Calculated properties

PBE0-D3(BJ)//ωB97X-D3(BJ) predicts that gaseous Rh(MeCp)(CO) (name: carbonyl(methylcyclopentadienyl)rhodium) (remark: a ground state's spin is unsure) has a singlet–triplet splitting ΔE_ST (triplet minus singlet, no ZPE) of 0.06 eV.
HSE gives oxygen-vacancy–fluorine complex near the interface of an amorphous Al₂O₃ film on amorphous InGaZnO₄ (at a depth of 0.4 Å in amorphous Al₂O₃ from interface 2) (remark: one site in one model; includes a wider rearrangement of the stack; an unsure charge correction; a lower structure may be missing; not checked against measurements) a reaction energy of passivation with F₂ as the atomic reservoir, E_F at midgap of amorphous InGaZnO₄ (negative if exothermic) of -2.80 eV and a ΔE_pass for HF → passivated defect + 1/2 H₂, E_F at midgap of a-InGaZnO₄ (negative = exothermic) of 0.10 eV.
RPBE//r2SCAN+rVV10 predicts that the reaction (O)2AlMe* + H2O → (O)2Al(OH)* + CH4 (co-reactant's ligand exchange; following O-H* + AlMe3 → O-AlMe2* + CH4 and then O-H* + O-AlMe2* → (O)2AlMe* + CH4; the grafted Al is bonded to one Al, two O and one OH of the surface) on (0001)-oriented α-Al₂O₃ with a hydroxylated surface, 15.3 bridge-bonded OH per nm² (1.37 nm² surface cell) (remark: r2SCAN+rVV10 missed its lab check on barriers; a higher saddle may lie on the way) has a transition-state energy relative to the adsorbed state of 1.48 eV, a ΔE‡ measured from the infinitely separated reactants of 1.19 eV and an E_a,rev (from adsorbed products) of 1.82 eV.
PBE0-D3(BJ)//ωB97X-D3(BJ) predicts that formation of the AsH₃⁺ fragment ion via e⁻ + B(AsH₃) → B + AsH₃⁺ + 2e⁻ in the gas phase (remark: not checked against measurements) has a thermochemical reaction threshold ΔE(0 K) of 10.16 eV.
rev-vdW-DF2 predicts that PdP₂ (C2/c) (remark: not checked against measurements; counts from a falsely ferromagnetic state of an element) has an E_f (from solid Pd and black phosphorus) of -0.45 eV atom⁻¹.
PBE0-D3(BJ) predicts that the gas-phase reaction GeMe3F → GeMe3 + F has an interatomic distance from germanium to the fluorine atom of the leaving ligand in the reactant of 1.757 angstrom, a summed Wiberg-Mayer bond order to the departing ligand of 0.63, a relaxed force constant of the cleaved bond, before cleavage of 382 N/m, a Bader charge of the leaving ligand in the reactant of -0.75 e and an electronic dissociation energy to unrelaxed fragments of 557 kJ/mol.
r2SCAN+rVV10 predicts that a free-standing (001) film of 8 cation layers cut from tetragonal (P42/nmc) HfO2 (indexed on a 3.6 × 3.6 × 5.2 Å cell, bare) (remark: the same calculation in HSE06 missed its lab check; the k-mesh can miss a band edge) has an IP (bulk VBM, average of both sides) of 8.35 eV.
transition-state theory on rev-vdW-DF2//r2SCAN+rVV10 gives the reaction HfCl4 → HfCl3* + Cl* (opening one of the surface's Si-O bonds) on amorphous SiO₂ slab terminated by 4.1 F per nm² (1.45 nm² slab cell, gas phase at 10 Pa) (remark: this method missed its lab check on sticking probabilities; one patch of a glass that a learned potential made; the product can fall back, so it assumes a further step that takes 1 s; the slab has a lower form; with estimated vibrations) a log10(net TOF / s⁻¹) at 150 °C, without competing reactions of -9.6, a log10(net TOF / s⁻¹) at 250 °C, without competing reactions of -9.6, a log10(net TOF / s⁻¹) at 350 °C, without competing reactions of -10.2 and a log10(net TOF / s⁻¹) at 450 °C, without competing reactions of -10.6.
r2SCAN+rVV10 gives the band of the bend of GeH bonded to Ge and two Si (4 modes per cell) at the reacting site after the step H* + H* → H2(g) (with one atom from each of two neighbouring top atoms that aren't dimerised (GeH-H and GeH-H); each site atom also has an outer H) on H-covered Si(001)-2×1 (2.4 nm² cell) (remark: the product may have lower forms) an ω_harm (intensity-weighted mean) of 569 1/cm and a harmonic vibrational frequency upon H-to-D isotopic substitution of 406 1/cm.
r²SCAN predicts that an In atom (neighbours O at 2.09, 2.11, 2.12 and 2.22 Å; nearest metal Ga at 3.08 Å; 1.76 Å from the defect) at an O vacancy (charge +1; the missing O was bonded to 1 In and 2 Ga; nearest metals In at 1.8 Å, Ga at 1.8 Å, Ga at 2.8 Å, Ga at 3.2 Å and Zn at 3.6 Å) in underdense amorphous InGaZnO₄ of density 4.75 g/cm³ (remark: not checked against measurements; a learned potential made the glass; this method's Ga and In couplings were 30 to 70% too small in two measured radicals; the isotropic part lacks core polarization; this form is never the stable one in HSE06) has a Fermi contact term for ¹¹⁵In of 1352 MHz, a principal value of A(¹¹⁵In) with the smallest magnitude of 1302 MHz, a second-strongest principal hyperfine coupling to the indium-115 nucleus of 1308 MHz and a largest-magnitude principal value of the ¹¹⁵In hyperfine tensor of 1446 MHz.
BEEF-vdW on rev-vdW-DF2 geometries gives an ordered monolayer of the alcohol C4H10O (R-OH → RO* + H*, R = butyl, H* on a surface anion) on bare Cu2O(111) (4.84 molecules per nm², 3 per cell) (remark: this kind of calculation missed its lab check; such changes were mostly too negative; a non-stoichiometric surface may be more stable; not every molecule is bonded to the surface; protons moved, so the layer isn't quite the equation's product; includes a rearrangement of the surface) a coating-induced vacuum level shift without band bending of -1.62 eV.
LAK on r2SCAN geometries predicts that an O atom (bonded to 2 Ga and 1 Zn at 1.82 to 2.05 Å) (the higher in coupling of 2 such) in amorphous GaZnO_x (Ga/Zn = 5/1) (pristine structure from quench run 2) (remark: such values missed their lab check; a learned potential made the glass) has a C_Q (e²qQ/h) of ¹⁷O of 5.61 MHz.